{"formula": "Ag1 Cu9", "sg": "C2/m", "case": "(010) face, slab thickness = 5.4 Å", "xc": "PBEsol", "remark": "doubtful", "density of states within about 0.2 eV of the Fermi level [states/eV per atom]": 0.363}
{"formula": "La1 Pt2 Sc1 Zn1", "sg": "I-4m2", "xc": "r2SCAN+rVV10", "density of states within about 0.2 eV of the Fermi level [states/eV per atom]": 0.672}
{"formula": "EuRu2As2", "case": "(101) film, about 8 Å thick, with Sb for the outermost As", "xc": "PBEsol+SOC", "density of states within about 0.2 eV of the Fermi level [states/eV per atom]": 1.550, "largest spin moment on one atom [μB]": 6.456, "largest orbital moment on one atom, in size [μB]": 0.434}
{"formula": "Cu2 Nb3", "sg": "I4/mmm", "xc": "PBEsol", "density of states within about 0.2 eV of the Fermi level [states/eV per atom]": 0.628, "shear modulus (Hill average) [GPa]": 62.21, "Young's modulus (Hill average) [GPa]": 166.9, "elastic constant C11 [GPa]": 243.2, "elastic constant C12 [GPa]": 151.8, "elastic constant C13 [GPa]": 123.6}
{"formula": "Ni1 Pt4 V5", "sg": "P4/mmm", "case": "(101) face, slab thickness = 5.3 Å", "xc": "r2SCAN", "density of states within about 0.2 eV of the Fermi level [states/eV per atom]": 0.980}
{"formula": "Pd4 Te1", "sg": "Fdd2", "case": "(010) face, slab thickness = 9.9 Å", "xc": "mBEEF", "density of states within about 0.2 eV of the Fermi level [states/eV per atom]": 0.797}
{"formula": "Ca3 Ge4 Ir2", "sg": "C2/m", "xc": "r2SCAN+SOC", "density of states within about 0.2 eV of the Fermi level [states/eV per atom]": 0.410}
{"formula": "Au5 Ta1", "sg": "P4/mmm", "case": "(110) face, slab thickness = 4.1 Å", "xc": "HSE06", "density of states within about 0.2 eV of the Fermi level [states/eV per atom]": 0.422}
{"formula": "Nb1 Ta1 Ti3", "case": "(110) slab, slab thickness of about 10 Å, indexed in the ordered cell, Nb atoms nearest the surface replaced with Hf", "xc": "PBEsol", "density of states within about 0.2 eV of the Fermi level [states/eV per atom]": 1.602}
{"formula": "TiV2", "sg": "I4/mmm", "xc": "PBEsol", "density of states within about 0.2 eV of the Fermi level [states/eV per atom]": 1.517, "mean Fermi velocity [10⁵ m/s]": 2.747, "shear modulus (Hill average) [GPa]": 38.41, "Young's modulus (Hill average) [GPa]": 106.6, "elastic constant C11 [GPa]": 254.0, "elastic constant C12 [GPa]": 100.1}
{"formula": "Ge1 Ir1 Mn1 Ru1", "sg": "F-43m", "case": "(110) face, slab thickness = 4.2 Å", "xc": "r2SCAN", "remark": "doubtful", "density of states within about 0.2 eV of the Fermi level [states/eV per atom]": 0.847, "spin polarisation near the Fermi level [%]": 46.59, "largest spin moment on one atom [μB]": 4.098}
{"formula": "Al3 Au4", "sg": "I4/mmm", "xc": "SCAN+rVV10", "density of states within about 0.2 eV of the Fermi level [states/eV per atom]": 0.121}